DFT results

alpha-PbO2-type germanium(IV) oxide, under +1.5% shear between [010] and [100] / TM / strain energy Es 1.236 meV per atom / τ_shear 2.696 GPa
Cu2ZnSnSeTe3 (Cm, no. 8), under biaxial strain of +3% in the (001) plane, other dimensions fixed / PET-OMat-S (machine-learned potential) / strain energy Es 15.35 meV per atom / average in-plane stress (tensile positive) 2.728 GPa
AgAl3As2Te2 (P-4m2, no. 115), (100) plane strained biaxially by -1.6% / PBEsol+D3(BJ) / strain energy Es 4.717 meV per atom / average in-plane stress (tensile positive) -1.843 GPa
ordered chalcopyrite zinc tin diphosphide, uniaxially strained by -0.8% along [001] / PET-OMat-S (machine-learned potential) / strain energy Es 0.289 meV per atom / longitudinal stress in uniaxial tension (+) or compression (−) -0.521 GPa